gas-phase dissociative electron attachment e⁻ + ScCl3(NCMe) → ScCl2(NCMe)⁻ (rearranged) + Cl, NCMe: acetonitrile | PBE0-D3(BJ)//ωB97X-D3(BJ) (remark: not checked against measurements) | thermochemical threshold energy at 0 K 1.78 eV
Ga1 Ni2 (#194), structure optimized with r2SCAN | LAK + Boltzmann transport with a constant mean free path (remark: not checked against measurements; the lattice has imaginary phonons at 295 K in one or more functionals) | transverse orbital magnetoresistance Δρ/ρ (averaged over three axes, with field times mean free path at 100 T nm) 0.39 % | transverse orbital magnetoresistance Δρ/ρ (averaged over three axes, with field times mean free path at 1000 T nm) 16 % | longitudinal orbital magnetoresistance Δρ/ρ (averaged over three axes, with field times mean free path at 100 T nm) 0.14 % | longitudinal orbital magnetoresistance Δρ/ρ (averaged over three axes, with field times mean free path at 1000 T nm) 3.9 %
substitutional F impurity at a lattice site 0.7 Å beneath the (101̄0) surface of Ru, F displaced from the lattice site after relaxation | RPBE on rescaled rev-vdW-DF2 geometries (remark: the same calculation in rev-vdW-DF2 missed its lab check on pure metals; metastable, as the impurity lies lower away from the site) | substitution energy (F taken from gaseous HF minus ½ H2, Ru returned to solid Ru) 1.23 eV | segregation energy (from the like site 4.6 Å deep, negative if this site is favored) -3.42 eV
aqueous cleavage of the Si-Si bond of SiH(OSiH3)2-SiH3 (a cluster model of silicon's native oxide) by water, model with 3 extra explicit waters, reacting associatively in pure water | ωB97M-V/SMD//B3LYP-D4 (remark: this method missed its lab check) | Gibbs energy of the reactant complex relative to the separated reactants (25 °C) 27.6 kJ/mol | Gibbs energy of the first transition state relative to the separated reactants (Si-O forms and 2 H transfers, 25 °C) 82.2 kJ/mol | Gibbs energy of the first intermediate relative to the separated reactants (adduct, 25 °C) 74.8 kJ/mol | Gibbs energy of the second transition state relative to the separated reactants (Si-Si breaks, 25 °C) 99.5 kJ/mol | Gibbs energy of the second intermediate relative to the separated reactants (with the bond broken and a new group on the center, 25 °C) 65.7 kJ/mol | Gibbs energy of the product complex relative to the separated reactants (25 °C) -107.2 kJ/mol
(2×2) phase of fcc-site O on Ir(111) at 1/4 ML coverage, O atom (bonded to O, and to Ir of the surface) of intact adsorbed O3, 0.98 nm⁻² coverage | r2SCAN+rVV10 (remark: at best metastable, as a reacted form is lower) | bond length O-O 1.43 Å | bond length O-Ir (to the surface) 1.94 Å | height above the adsorbate-free surface's top heavy atom 0.7 Å
third intermediate in the aqueous cleavage of the Mo-O bond of MoO2(OH)-OMoO2OH (a cluster model of MoO3) by acetic acid, 3 further explicit waters, etchant at 1 mol/L, a path on which the metal first binds the new group; at this point: with the bond whole and a new group other than water on the metal | B3LYP-D4/C-PCM | Mo-O distance (bond to the leaving group) 2.424 Å
CCO adsorbed on the W (110) facet | rev-vdW-DF2 | net Bader charge on the adsorbate -1.60 e | work function change on adsorption (one adsorbate per 1.14 nm²) 0.24 eV | highest harmonic wavenumber of the adsorbate 1494 cm-1
gaseous Ga(acac)3, name: tris(acetylacetonato)gallium | ωB97M-V//ωB97X-D3(BJ) | C 2p share of the extra electron's orbital in the relaxed anion 64 % | O 2p share of the extra electron's orbital in the relaxed anion 22 % | H 1s share of the extra electron's orbital in the relaxed anion 9 % | share of the extra electron's orbital in the relaxed anion that lies outside the free atoms' occupied shells 5 % | root-mean-square radius of the extra electron's orbital in the relaxed anion 2.1 Å
amorphous oxide of In and Ga in the atomic ratio 2:1, O atom (bonded to 2 In and 1 Ga at 1.86 to 2.19 Å), quenched structure 2, no defects | LAK on r2SCAN geometries (remark: such values missed their lab check; a learned potential made the glass) | quadrupole coupling C_Q of ¹⁷O 5.02 MHz
α-AlF3(01-12) with one added AlF3 unit, ligand transfer F* + SiCl2(CH3)2 → Cl* + SiFCl(CH3)2, which hands Cl to the added Al atom (originally bonded to 5 F), 1.92 nm² cell | HSE06-D3(BJ)//r2SCAN+rVV10 (remark: not checked against measurements) | adsorption energy before reaction (negative if bound) -0.91 eV | reaction energy (from the separated reactants to the separated products) -0.15 eV | reaction energy (from the separated reactants to the adsorbed products, before desorption) -1.48 eV | desorption energy of the gaseous product 1.34 eV
N(CH₃)₂(ads) on NiSi₂(111) with Si termination | r2SCAN+rVV10//rev-vdW-DF2 (remark: the same calculation in rev-vdW-DF2 missed its lab check) | formation energy (against CH4(g), NH3(g) and H2(g)) 1.00 eV
aqueous Sc-N scission with the HF/H₃O⁺ pair as the etchant (Sc(OH)₂(H₂O)-NHSc(OH)₂(H₂O) cluster for ScN), route starting with metal binding of the new group, in 1 M pre-associated etchant with 3 extra explicit solvent waters | PBE0-D3(BJ)/SMD//B3LYP-D4 (remark: this method missed its lab check; the change with temperature is unreliable; rough, as its top isn't a saddle; the metal has fewer neighbors than in many solids, so may react far more easily than its film; the metal may hold too few waters; ωB97M-V's barriers on metals are below measured ones; forms with a further bridge, which can be much lower, were left out) | log10 of the Eyring rate per bond in s⁻¹ (80 °C, 1 mol/L of preassociated etchant) 3.5
gas-phase abstraction Ru(EtCp)2 + H → Ru(cyclo[C(CH2CH2)CHCHCHCH])(EtCp) + H2 | ωB97M-V//ωB97X-D3(BJ) (remark: this method missed its lab check on transition metals' reaction enthalpies) | reaction enthalpy at 298 K -9.9 kJ/mol | Gibbs energy of reaction at 100 °C and 1 bar -20.3 kJ/mol | Gibbs energy of reaction at 200 °C and 1 bar -23.7 kJ/mol | Gibbs energy of reaction at 300 °C and 1 bar -27.3 kJ/mol | Gibbs energy of reaction at 400 °C and 1 bar -31.0 kJ/mol
Pca2₁ ZrO₂ with Lu on 3.12% and Ta on 3.12% of the cation sites, at zero stress, one Zr₃₀LuTaO₆₄ SQS realization, spatially uniform switching, roles of polar and spacer layers exchanged | PBEsol (remark: the same calculation in r2SCAN+rVV10 missed its lab check; another path to the same state is lower; real films switch at far lower fields) | intrinsic coercive field from the path's steepest slope (forward) 15.2 MV/cm | intrinsic coercive field from the path's steepest slope (backward) 15.3 MV/cm
B-La co-doped wurtzite AlN with 12.5% B and 12.5% La on the cation sites, fully relaxed, single Al₃₆B₆La₆N₄₈ SQS | r²SCAN | static permittivity perpendicular to c (at fixed strain) 12.64 | static permittivity along c (at fixed strain) 13.81
the gas-phase dissociative electron attachment e⁻ + NEtMe2 → (CH3)2NCHCH3 + H⁻, parent molecule: ethyldimethylamine | PBE0-D3(BJ)//ωB97X-D3(BJ) (remark: not checked against measurements) | thermochemical threshold energy at 0 K 3.09 eV
α-quartz SiO2 (P3221), B on Si's site next to interstitial H, net spin 1 μB at charge +1 and 0 μB at charge 0 | HISS (remark: one vibration describes it poorly; from an extrapolated curve; such barriers missed their lab check, and real ones can be far lower) | classical capture barrier from the configuration-coordinate curves (hole capture at charge 0) 0.25 eV | Marcus capture barrier (hole capture at charge 0) 0.22 eV
amorphous indium gallium zinc oxide with an atomic ratio of In:Ga:Zn = 1:2:1, O atom (bonded to 1 In and 2 Ga; 3.63 Å from the defect) at an O vacancy (charge +2; the missing O was bonded to 1 In, 1 Ga and 1 Zn; nearest metals Zn at 2.1 Å, Ga at 2.7 Å, In at 2.9 Å, Zn at 3.4 Å and Ga at 3.5 Å) | r²SCAN (remark: not checked against measurements; a learned potential made the glass; includes a lasting rearrangement of the glass; without the cell's charged background, about 0.2 eV higher per unit of positive charge; with the core hole its sign may differ) | initial-state O 1s binding-energy shift (relative to its element's mean in the defect-free film) -0.16 eV | initial-state O 1s binding-energy shift (relative to the same atom without the defect) -0.23 eV
Ta(NtBu)(NEt2)3 adsorbed on Si(100)-(2×1), with one H on each dimer atom, coverage 0.42 × 10¹⁴ cm⁻², molecular state | r2SCAN+rVV10 (remark: not checked against measurements) | adsorption energy (negative if bound) -0.74 eV
BH₂* on O-precovered Mo(110), 10.7 O nm⁻², slab area 1.12 × 10⁻¹⁴ cm² per cell | rev-vdW-DF2 (remark: this method missed its lab check on clean surfaces; the layer rearranges into a higher form than its reference, and a lower one may exist; the layer has a lower arrangement that the search missed) | formation energy (against BH3(g) and H2(g)) -1.91 eV | change in adsorption energy from the clean surface (positive if weaker) 0.55 eV
clean Cu(111), reaction Cl* + SiMe3* → SiMe3Cl (ligand's removal by a reducing agent's fragment; following SiMe3Cl → SiMe3* + Cl*; the grafted Si is bonded to three Cu of the surface), slab model with a 0.88 nm² lateral cell | r2SCAN+rVV10 (remark: not checked against measurements) | reaction energy (to the separated products) 1.04 eV | reaction energy (to the adsorbed products, before desorption) 0.47 eV | desorption energy of the gaseous product 0.57 eV
dissociation of adsorbed SiCl₃N(CH₃)₂ into adsorbed SiCl₂N(CH₃)₂ and adsorbed Cl on the Si-terminated (021) surface of C49-TiSi₂ (indexed with a < c < b) | RPBE//rev-vdW-DF2 (remark: not checked against measurements) | reaction energy (each species adsorbed separately) -0.51 eV
wurtzite-type Zn₀.₆₇Mg₀.₃₃O containing La at 8.33% of cation sites and charge-balancing cation vacancies at 4.17% of cation sites, fully relaxed, single Zn₂₆Mg₁₆La₄O₄₈ SQS | r²SCAN (remark: not checked against measurements) | electromechanical coupling kt² 14.1 %
gallium arsenide (GaAs), Nᵢ defect, net charge -1 e | HSE06 (remark: from a small supercell, whose images affect the defect strongly; rough, as an atom is too loosely held to be harmonic) | on-site force constant of N (softest direction) 1.2 eV/Å² | on-site force constant of N (intermediate direction) 20.2 eV/Å² | on-site force constant of N (stiffest direction) 31.5 eV/Å²
the gas-phase dissociation InMe(vinyl) → InMe + C2H3 | CCSD(T)//ωB97X-D3(BJ) (remark: not checked against measurements) | bond dissociation energy at 0 K 1.39 eV
Si₀.₅Ge₀.₅(100)-(2×1), with one H on each dimer atom, after replacing 4.9 H per nm² by Cl, removal of one surface atom as SiCl(g), periodic surface cell, 1.23 nm² in area | HSE06//r2SCAN+rVV10 (remark: not checked against measurements; an upper bound; one random arrangement of the alloy) | removal energy (at the easiest site found, with any ligands taken from the surface) 5.34 eV
the reaction Al(CH3CH(CH2)CH3)3* + CuCl* → Al(CH3CH(CH2)CH3)3Cl* + Cu* on Al-terminated θ-CuAl2(001) | r2SCAN+rVV10//rev-vdW-DF2 (remark: the same calculation in rev-vdW-DF2 missed its lab check; only an estimate, as no saddle converged; further bonds break past the saddle) | activation barrier from the separately adsorbed reactants 0.96 eV
HZO (HfZrO₄) (#4), As_O defect, ordered alloy structure, 2a position with a local environment of 2 Zr, 1 Hf and 1 O at distances averaging 2.21 Å, each μ fixed at its elemental reference value | HSE06 (remark: an unsure finite-size correction; not checked against measurements) | formation energy with Fermi level at valence band top (charge +7) -7.94 eV
one N atom replacing one O atom in a-InGaZnO₄ cooled at a rate of 3 K ps⁻¹, O site, originally CN = 3 with r(O–Ga) = 1.89, 1.89, 1.92 Å, E_C − E_F = 0, w.r.t. ½N₂ and ½O₂ | HSE06 (relaxed in HSE06) (remark: a learned potential made the glass; not checked against measurements, and a related check on crystals missed; one site in one model) | formation energy (charge -1) 3.46 eV
La1 Pd2 Si2 (#139), monocrystalline with (110) top facet, current flow along [11̄1], zero surface specularity | r2SCAN + a Boltzmann size-effect model (remark: not checked against measurements; its bulk resistivity comes from a calculation that missed its lab check) | square-wire resistivity at 295 K (5 nm wide) 33.6 μΩ cm | square-wire resistivity at 295 K (10 nm wide) 23.7 μΩ cm | square-wire resistivity at 295 K (20 nm wide) 18.9 μΩ cm
monoanion [Ru(OH)₅(H₂O)]⁻ in water solution, six-coordinate octahedral, total spin 1 | B3LYP-D4/C-PCM with no outer waters | O-H bond length of the most positive H 0.973 Å | zero-point energy 239.0 kJ/mol | coordination number of Ru 6
product complex in the Zr(SiCl₃)Cl₃ + HCl silylation channel of the gas-phase ZrCl₄ + SiHCl₃ reaction, spin singlet | PBE0-D3(BJ)//ωB97X-D3(BJ) (remark: not checked against measurements) | enthalpy at 298 K relative to the separated reactants 149.0 kJ/mol